DFT results

SevenNet-0 (machine-learned potential) gives a Ni substitutional on vanadium in L10 VIr (1 in 16) a ΔE_sub of 0.28 eV.

DFT-PBEsol gives a Mn substitutional on Fe in tetragonal C1 Fe1 La1 N1 (#129) (1 in 8) (remark: doubtful: the cells may be in different spin or electronic states, so their differences needn't come from the stated change) a ΔE_sub of 0.23 eV.